Relaxed structures from a DFT study of Ge on Al's site at the Sb core of the 90° Shockley partial in AlSb (F-43m)

They can include metastable forms and reference structures, such as a clean host or a free molecule. Learned potentials proposed many of the starting structures, and made any amorphous part.

The defect in the dipole's cell (Al287GeSb288, net moment 1 μB), relaxed in r2SCAN:
576
Lattice="21.3824 -21.4636 0.0156 23.9224 21.4636 -0.0279 0 0 17.4789" pbc="T T T"
Sb 22.246 -18.338 0.011
Al 24.745 -17.435 0.015
Sb 24.633 -14.757 0.011
Sb 17.071 -14.744 0.009
Al 19.6 -13.849 0.013
Al 27.12 -13.821 0.008
Sb 11.955 -11.182 0.02
Sb 19.563 -11.168 0.011
Sb 27.086 -11.156 0.008
Al 22.09 -10.278 0.01
Sb 22.13 -7.601 0.01
Sb 29.614 -7.621 0.017
Al 9.372 -6.669 0.017
Al 17.093 -6.691 0.004
Al 24.653 -6.698 0.009
Al 32.106 -6.727 0.036
Sb 32.184 -4.069 0.033
Sb 9.278 -3.99 0.019
Sb 17.222 -4.015 0
Sb 24.767 -4.022 0.015
Al 4.178 -3.12 0.012
Al 19.787 -3.127 0.007
Al 27.285 -3.103 0.013
Sb 20.157 -0.466 0.004
Al 1.236 0.454 0.023
Al 22.682 0.459 -0.005
Sb 23.025 3.124 0.006
Sb 30.664 3.091 -0.008
Sb 38.586 3.089 0.006
Sb 15.635 3.262 -0.002
Al 25.564 4.035 0.007
Al 41.109 4.041 -0.013
Al 18.128 4.077 0.008
Sb 33.321 6.627 0.025
Sb 18.204 6.733 0.011
Sb 25.688 6.711 0.006
Al 20.706 7.613 0.004
Al 28.225 7.599 0.01
Al 35.862 7.569 -0.004
Sb 20.729 10.281 0.006
Sb 28.266 10.281 0.002
Al 15.722 11.117 0.023
Al 23.233 11.186 -0.004
Al 30.8 11.173 0.012
Sb 23.19 13.861 -0.01
Sb 30.772 13.86 -0.005
Al 18.179 14.676 -0.018
Al 25.701 14.76 -0.011
Sb 25.586 17.436 -0.023
Al 20.556 18.314 -0.021
Sb 3.786 -0.453 0.093
Al 8.661 0.429 0.064
Al 33.279 3.913 0.069
Sb 15.681 13.775 0.059
Al 34.703 -3.271 0.191
Al 15.094 0.673 0.323
Sb 35.211 -0.661 0.667
Al 12.73 0.661 1.406
Sb 37.861 -0.656 1.915
Sb 13.322 -3.892 2.022
Al 13.263 -6.598 2.119
Sb 31.289 -0.486 2.13
Sb 11.939 3.171 2.061
Al 7.066 4.074 2.142
Al 9.472 7.629 2.125
Sb 18.488 -18.32 2.189
Al 21.001 -17.419 2.196
Sb 20.872 -14.746 2.194
Sb 28.363 -14.726 2.173
Al 15.751 -13.889 2.194
Al 23.385 -13.855 2.194
Sb 15.749 -11.186 2.189
Sb 23.342 -11.18 2.192
Sb 30.826 -11.182 2.174
Al 33.342 -10.358 2.186
Al 18.289 -10.28 2.198
Al 25.849 -10.275 2.197
Al 10.694 -10.235 2.208
Sb 33.337 -7.712 2.181
Sb 18.332 -7.591 2.204
Sb 25.878 -7.603 2.195
Sb 10.709 -7.521 2.199
Al 20.876 -6.703 2.198
Al 28.385 -6.71 2.197
Sb 5.496 -3.996 2.205
Sb 21.002 -4.024 2.209
Sb 28.487 -4.038 2.189
Al 38.259 -3.29 2.175
Al 30.995 -3.159 2.212
Al 15.967 -3.067 2.166
Al 23.542 -3.113 2.198
Al 8.022 -3.042 2.243
Sb 23.859 -0.445 2.202
Al 19.039 0.441 2.226
Al 26.401 0.475 2.161
Al 42.813 0.479 2.153
Sb 4.606 3.115 2.182
Sb 19.295 3.115 2.195
Sb 26.822 3.133 2.191
Al 37.176 3.892 2.185
Al 21.804 4.025 2.197
Al 29.405 4.002 2.19
Al 14.382 4.154 2.152
Sb 37.13 6.612 2.174
Sb 21.927 6.7 2.191
Sb 29.5 6.691 2.192
Sb 14.448 6.799 2.184
Al 16.964 7.604 2.193
Al 24.441 7.612 2.191
Al 32.06 7.556 2.22
Sb 16.974 10.26 2.204
Sb 24.483 10.292 2.186
Sb 32.092 10.266 2.195
Al 19.471 11.158 2.188
Al 27.006 11.193 2.186
Sb 19.425 13.826 2.181
Sb 26.98 13.875 2.178
Al 21.92 14.739 2.174
Al 29.506 14.785 2.183
Sb 21.809 17.412 2.163
Al 24.297 18.328 2.161
Sb 23.944 21 2.171
Al 35.83 -6.851 2.289
Sb 16.544 -0.447 2.261
Al 5.107 0.459 2.252
Sb 34.526 3.028 2.306
Sb 35.796 -4.204 2.397
Sb 7.708 -0.368 2.414
Al 33.754 0.45 2.601
Sb 12.77 -0.405 3.938
Al 38.915 0.455 4.203
Sb 14.508 -7.52 4.341
Al 12.164 -3.003 4.266
Sb 41.501 -0.459 4.265
Al 30.088 0.459 4.283
Sb 15.548 3.118 4.318
Sb 38.563 3.113 4.348
Al 41.105 4.03 4.337
Al 10.736 4.116 4.27
Sb 10.72 6.774 4.297
Sb 25.568 17.421 4.348
Al 20.552 18.337 4.335
Sb 22.255 -18.334 4.38
Al 24.755 -17.434 4.384
Sb 17.067 -14.755 4.373
Sb 24.628 -14.762 4.379
Al 19.597 -13.859 4.377
Al 27.126 -13.867 4.373
Sb 11.96 -11.186 4.386
Sb 19.565 -11.179 4.376
Sb 27.074 -11.2 4.374
Al 22.09 -10.286 4.377
Al 29.575 -10.327 4.361
Al 14.487 -10.23 4.364
Sb 29.573 -7.674 4.372
Sb 22.129 -7.609 4.378
Al 32.09 -6.887 4.373
Al 17.073 -6.658 4.389
Al 24.646 -6.699 4.377
Al 9.454 -6.544 4.389
Sb 32.086 -4.256 4.364
Sb 39.486 -4.099 4.385
Sb 17.165 -3.97 4.401
Sb 24.773 -4.026 4.376
Sb 9.483 -3.811 4.394
Al 4.151 -3.133 4.379
Al 19.754 -3.108 4.393
Al 27.292 -3.118 4.371
Sb 3.783 -0.462 4.376
Sb 27.577 -0.449 4.356
Al 15.268 0.428 4.418
Al 1.26 0.462 4.357
Al 22.679 0.459 4.421
Sb 23.036 3.125 4.382
Sb 30.658 3.094 4.4
Sb 8.241 3.256 4.36
Al 18.053 4.004 4.37
Al 25.573 4.04 4.375
Sb 33.32 6.638 4.433
Sb 18.168 6.678 4.376
Sb 25.701 6.721 4.373
Al 13.213 7.643 4.368
Al 20.675 7.58 4.373
Al 28.239 7.616 4.372
Al 35.87 7.564 4.369
Sb 13.207 10.293 4.375
Sb 20.711 10.253 4.369
Sb 28.292 10.307 4.367
Al 15.728 11.106 4.396
Al 23.216 11.169 4.37
Al 30.83 11.221 4.371
Sb 15.712 13.753 4.429
Sb 23.174 13.845 4.361
Sb 30.84 13.928 4.36
Al 18.185 14.696 4.375
Al 25.685 14.746 4.359
Sb 20.13 -0.446 4.472
Al 33.285 3.93 4.493
Al 34.51 -3.303 4.573
Al 8.824 0.666 4.698
Sb 34 -0.683 5.089
Al 11.184 0.653 5.784
Sb 31.366 -0.662 6.331
Sb 37.922 -0.505 6.442
Sb 11.911 3.167 6.437
Sb 15.771 -11.151 6.546
Sb 30.829 -11.184 6.543
Al 13.259 -6.598 6.547
Sb 13.312 -3.89 6.541
Al 30.957 -3.289 6.534
Al 38.227 -3.185 6.545
Al 42.777 0.462 6.461
Al 14.402 4.043 6.517
Sb 14.432 6.715 6.539
Al 9.479 7.619 6.497
Sb 19.434 13.801 6.549
Sb 26.968 13.856 6.542
Al 21.92 14.746 6.543
Al 29.492 14.757 6.54
Sb 21.809 17.425 6.523
Al 24.3 18.339 6.529
Sb 23.956 21.016 6.508
Sb 18.463 -18.333 6.554
Al 20.984 -17.433 6.563
Sb 20.861 -14.756 6.566
Sb 28.361 -14.719 6.574
Al 23.376 -13.867 6.565
Al 15.798 -13.84 6.559
Sb 23.332 -11.19 6.565
Al 18.31 -10.267 6.56
Al 25.839 -10.29 6.555
Al 33.335 -10.329 6.575
Al 10.696 -10.237 6.57
Sb 33.333 -7.679 6.591
Sb 18.353 -7.587 6.558
Sb 25.862 -7.621 6.563
Sb 10.708 -7.524 6.57
Al 35.841 -6.849 6.62
Al 20.894 -6.701 6.565
Al 28.37 -6.749 6.552
Sb 28.444 -4.087 6.563
Sb 5.469 -4.031 6.554
Sb 21.025 -4.027 6.561
Al 7.983 -3.066 6.559
Al 23.567 -3.115 6.566
Al 15.923 -3.035 6.607
Sb 23.929 -0.452 6.581
Al 4.894 0.449 6.604
Al 18.818 0.451 6.639
Al 26.453 0.483 6.565
Sb 4.6 3.126 6.559
Sb 19.267 3.108 6.562
Sb 26.817 3.145 6.566
Al 21.789 4.014 6.56
Al 29.382 4.027 6.564
Al 37.278 4.015 6.57
Al 7.069 4.083 6.572
Sb 21.918 6.693 6.558
Sb 29.493 6.71 6.565
Sb 37.193 6.701 6.551
Al 16.942 7.571 6.561
Al 24.437 7.601 6.557
Al 32.043 7.596 6.59
Sb 16.967 10.232 6.575
Sb 24.479 10.28 6.553
Sb 32.085 10.294 6.564
Al 19.468 11.135 6.554
Al 27.002 11.176 6.552
Sb 35.815 -4.202 6.677
Sb 7.38 -0.445 6.656
Sb 34.74 3.086 6.676
Sb 16.209 -0.363 6.779
Al 35.483 0.497 6.945
Sb 11.151 -0.432 8.297
Al 11.794 -3.031 8.627
Al 39.146 0.44 8.599
Al 10.748 4.1 8.634
Sb 17.072 -14.744 8.749
Al 27.12 -13.82 8.744
Sb 27.088 -11.155 8.743
Al 14.499 -10.26 8.736
Al 29.597 -10.286 8.722
Sb 14.541 -7.567 8.709
Sb 29.618 -7.618 8.737
Al 17.096 -6.688 8.745
Sb 39.487 -4.128 8.701
Sb 17.226 -4.012 8.741
Al 19.792 -3.124 8.75
Al 27.314 -3.104 8.746
Sb 20.167 -0.463 8.748
Sb 41.656 -0.468 8.681
Sb 27.769 -0.447 8.684
Al 30.369 0.445 8.663
Al 22.696 0.459 8.745
Sb 8.305 3.12 8.725
Sb 23.028 3.125 8.748
Sb 30.7 3.107 8.722
Sb 38.587 3.086 8.743
Sb 15.633 3.263 8.736
Al 41.11 4.039 8.725
Al 18.125 4.08 8.748
Sb 18.202 6.735 8.749
Sb 25.689 6.712 8.747
Sb 10.712 6.755 8.679
Al 13.214 7.609 8.725
Al 20.703 7.616 8.744
Al 35.872 7.58 8.737
Sb 13.207 10.271 8.736
Sb 20.727 10.283 8.743
Sb 28.267 10.279 8.743
Al 23.231 11.188 8.737
Sb 23.189 13.863 8.728
Sb 30.772 13.86 8.735
Al 18.18 14.675 8.726
Al 25.7 14.761 8.728
Sb 25.585 17.437 8.717
Al 20.556 18.316 8.71
Sb 22.246 -18.338 8.75
Al 24.745 -17.435 8.755
Sb 24.633 -14.757 8.75
Al 19.601 -13.848 8.753
Sb 11.96 -11.173 8.76
Sb 19.566 -11.166 8.752
Al 22.093 -10.276 8.751
Sb 22.138 -7.596 8.758
Al 9.372 -6.669 8.757
Al 24.663 -6.693 8.755
Al 32.113 -6.73 8.755
Sb 32.2 -4.066 8.758
Sb 9.277 -3.99 8.759
Sb 24.788 -4.015 8.756
Al 4.177 -3.12 8.752
Sb 3.784 -0.453 8.833
Al 8.661 0.429 8.804
Al 1.233 0.454 8.762
Al 33.306 3.949 8.812
Al 25.566 4.036 8.752
Sb 33.327 6.653 8.765
Al 28.227 7.597 8.754
Al 15.725 11.103 8.76
Al 30.8 11.174 8.753
Sb 15.688 13.757 8.791
Al 34.727 -3.281 8.907
Al 15.09 0.675 9.064
Sb 35.261 -0.672 9.371
Al 12.728 0.661 10.147
Sb 37.877 -0.664 10.666
Sb 13.322 -3.891 10.761
Sb 11.937 3.171 10.8
Sb 18.486 -18.32 10.929
Al 21 -17.418 10.936
Sb 20.874 -14.744 10.934
Sb 28.362 -14.724 10.912
Al 15.756 -13.885 10.934
Al 23.388 -13.852 10.933
Sb 15.753 -11.182 10.929
Sb 23.349 -11.175 10.933
Sb 30.82 -11.186 10.903
Al 33.333 -10.376 10.948
Al 18.293 -10.276 10.938
Al 25.857 -10.271 10.931
Al 10.696 -10.234 10.95
Sb 33.335 -7.704 10.938
Sb 18.337 -7.586 10.945
Sb 25.901 -7.598 10.945
Sb 10.709 -7.52 10.939
Al 20.88 -6.698 10.94
Al 28.407 -6.686 10.906
Al 13.262 -6.597 10.858
Sb 5.494 -3.996 10.945
Sb 21.015 -4.018 10.948
Sb 28.507 -4.02 10.939
Al 38.283 -3.298 10.907
Al 31.023 -3.161 10.94
Al 15.967 -3.067 10.904
Al 23.559 -3.105 10.937
Sb 31.371 -0.489 10.928
Sb 23.925 -0.442 10.926
Al 26.496 0.462 10.888
Al 42.798 0.477 10.886
Sb 4.606 3.116 10.922
Sb 19.295 3.117 10.933
Sb 26.841 3.129 10.923
Al 37.183 3.899 10.924
Al 21.805 4.027 10.936
Al 29.424 3.988 10.94
Al 7.065 4.075 10.882
Al 14.382 4.147 10.893
Sb 37.137 6.618 10.914
Sb 21.927 6.702 10.93
Sb 29.508 6.681 10.93
Sb 14.452 6.791 10.925
Al 9.473 7.621 10.863
Al 16.967 7.601 10.935
Al 24.441 7.613 10.931
Sb 16.979 10.258 10.945
Sb 24.484 10.292 10.925
Sb 32.093 10.268 10.937
Al 19.475 11.159 10.928
Al 27.006 11.193 10.925
Sb 19.431 13.827 10.921
Sb 26.98 13.875 10.917
Al 21.924 14.743 10.914
Al 29.506 14.785 10.923
Sb 21.804 17.415 10.899
Al 24.293 18.331 10.9
Sb 23.934 21.003 10.908
Al 35.861 -6.874 11.027
Al 8.021 -3.042 10.983
Sb 16.545 -0.447 10.998
Al 19.038 0.444 10.964
Al 5.106 0.459 10.992
Sb 34.542 3.047 11.037
Al 32.063 7.559 10.966
Sb 35.835 -4.247 11.09
Sb 7.707 -0.368 11.154
Al 33.866 0.45 11.31
Sb 12.77 -0.406 12.677
Al 12.164 -3.003 13.005
Sb 41.499 -0.458 13.01
Al 38.909 0.451 12.965
Al 10.736 4.113 13.01
Sb 10.72 6.772 13.037
Sb 22.258 -18.329 13.12
Al 24.759 -17.426 13.124
Sb 17.067 -14.757 13.114
Sb 24.636 -14.752 13.118
Al 19.598 -13.858 13.117
Al 27.136 -13.854 13.113
Sb 11.961 -11.188 13.126
Sb 19.568 -11.178 13.116
Sb 27.088 -11.177 13.115
Al 22.094 -10.283 13.117
Al 29.606 -10.336 13.103
Al 14.487 -10.23 13.104
Sb 29.581 -7.655 13.117
Sb 22.137 -7.606 13.117
Sb 14.507 -7.52 13.08
Ge 32.098 -6.821 13.124
Al 17.071 -6.656 13.127
Al 24.654 -6.69 13.118
Al 9.453 -6.544 13.129
Sb 32.137 -4.178 13.148
Sb 39.488 -4.1 13.132
Sb 17.167 -3.968 13.137
Sb 24.785 -4.018 13.117
Sb 9.482 -3.812 13.133
Al 4.148 -3.132 13.118
Al 19.757 -3.105 13.127
Al 27.304 -3.105 13.124
Sb 3.779 -0.461 13.114
Sb 27.64 -0.445 13.107
Al 30.185 0.414 13.144
Al 1.256 0.465 13.093
Al 22.701 0.457 13.137
Sb 15.551 3.112 13.057
Sb 23.042 3.125 13.115
Sb 30.668 3.076 13.147
Sb 38.558 3.11 13.092
Sb 8.241 3.256 13.099
Al 18.054 4.004 13.11
Al 25.582 4.032 13.11
Al 41.101 4.027 13.079
Sb 18.171 6.678 13.118
Sb 25.704 6.715 13.108
Al 13.216 7.629 13.108
Al 20.677 7.581 13.113
Al 28.243 7.612 13.108
Al 35.87 7.561 13.109
Sb 13.219 10.281 13.115
Sb 20.714 10.254 13.109
Sb 28.293 10.303 13.104
Al 15.741 11.099 13.14
Al 23.217 11.17 13.109
Al 30.83 11.22 13.113
Sb 23.177 13.847 13.1
Sb 30.839 13.927 13.101
Al 18.198 14.698 13.117
Al 25.687 14.748 13.098
Sb 25.564 17.422 13.087
Al 20.553 18.339 13.077
Sb 20.145 -0.445 13.198
Al 15.268 0.424 13.155
Al 33.286 3.918 13.234
Sb 33.325 6.63 13.174
Sb 15.726 13.747 13.176
Al 34.633 -3.309 13.265
Al 8.824 0.665 13.438
Sb 34.246 -0.722 13.653
Al 11.183 0.652 14.523
Sb 31.488 -0.576 15.229
Sb 37.955 -0.502 15.224
Al 42.779 0.461 15.204
Sb 11.912 3.166 15.177
Al 9.481 7.611 15.239
Sb 23.958 21.017 15.248
Sb 18.462 -18.333 15.295
Al 20.984 -17.432 15.303
Sb 20.864 -14.754 15.305
Sb 28.361 -14.718 15.315
Al 23.38 -13.863 15.305
Al 15.792 -13.847 15.298
Sb 15.768 -11.157 15.284
Sb 23.338 -11.185 15.304
Sb 30.826 -11.189 15.295
Al 18.307 -10.27 15.299
Al 25.846 -10.283 15.301
Al 33.33 -10.348 15.296
Al 10.695 -10.24 15.31
Sb 33.335 -7.676 15.327
Sb 18.348 -7.59 15.294
Sb 25.882 -7.612 15.296
Sb 10.707 -7.526 15.309
Al 20.888 -6.702 15.3
Al 28.388 -6.709 15.33
Al 13.257 -6.599 15.286
Sb 28.468 -4.055 15.314
Sb 5.468 -4.031 15.293
Sb 21.02 -4.028 15.296
Sb 13.312 -3.891 15.279
Al 30.961 -3.17 15.329
Al 38.243 -3.18 15.301
Al 7.982 -3.066 15.298
Al 23.56 -3.114 15.301
Al 15.923 -3.036 15.345
Sb 23.92 -0.452 15.309
Al 4.893 0.449 15.341
Al 26.443 0.477 15.293
Sb 4.6 3.127 15.298
Sb 19.269 3.107 15.299
Sb 26.818 3.139 15.303
Al 14.405 4.034 15.255
Al 21.793 4.011 15.295
Al 29.385 4.026 15.303
Al 37.26 3.998 15.312
Al 7.069 4.083 15.311
Sb 14.438 6.705 15.276
Sb 21.921 6.691 15.296
Sb 29.492 6.709 15.302
Sb 37.187 6.688 15.292
Al 16.945 7.571 15.303
Al 24.439 7.598 15.293
Al 32.044 7.587 15.33
Sb 16.972 10.234 15.324
Sb 24.48 10.277 15.291
Sb 32.086 10.287 15.304
Al 19.473 11.134 15.295
Al 27.002 11.175 15.289
Sb 19.441 13.8 15.29
Sb 26.968 13.855 15.281
Al 21.925 14.748 15.283
Al 29.492 14.757 15.28
Sb 21.807 17.426 15.266
Al 24.298 18.34 15.27
Al 35.862 -6.823 15.353
Sb 35.824 -4.186 15.441
Sb 7.379 -0.445 15.394
Al 18.824 0.45 15.367
Sb 34.726 3.047 15.415
Sb 16.214 -0.364 15.514
Al 35.485 0.455 15.661
Sb 11.151 -0.432 17.036
Sb 14.538 -7.571 17.448
Al 11.795 -3.031 17.366
Sb 41.673 -0.468 17.433
Al 30.216 0.432 17.365
Al 39.174 0.452 17.36
Al 10.749 4.099 17.374
Sb 10.713 6.755 17.422
Al 14.494 -10.265 17.474
Al 29.595 -10.287 17.478
Sb 39.486 -4.128 17.458
Sb 27.649 -0.444 17.47
Sb 8.305 3.12 17.464
Al 13.216 7.608 17.452
Sb 13.21 10.269 17.462
